Computed values

When MnVNP (Cc, #9) is calculated with PBEsol (remark: doubtful: the average over energy may be far from the value at the Fermi level itself, and can even change the other way), the electronic DOS in a window of about ±0.4 eV centered on the Fermi energy is 0.776 states/eV per atom.
We ran WC on TaMn6Al3As3 (P-6m2, #187) (-3.6% biaxial strain in the (0001) plane) and found that its electronic DOS in a window of about ±0.4 eV centered on the Fermi energy is 0.761 states/eV per atom, its spin polarization P close to the Fermi level is 19.94 % and its largest single-site spin moment (m_max) is 1.859 Bohr magnetons.
We ran PBE on MgNiFe4O8 (R3m) (remark: doubtful) and found that its electronic DOS in a window of about ±0.4 eV centered on the Fermi energy is 0.456 states/eV per atom.
We ran PBE on Hf2TiCrN4 (P2/m, #10) (+1% biaxial strain in the (100) plane) and found that its electronic DOS in a window of about ±0.4 eV centered on the Fermi energy is 0.424 states/eV per atom, its largest single-site spin moment (m_max) is 1.739 Bohr magnetons, its energy relative to the unstrained structure is 3.040 meV/atom and its mean in-plane stress σ∥ (positive = tensile) is 4.631 GPa.